Calculated properties

rev-vdW-DF2 gives Cs$_4$AgAuPAs in Cm a volume of 35.8 Å³/atom.